DFT results

Cd3Zn3S2Se4 in P3m1 | HSE | volume per atom 24.9 Å3/atom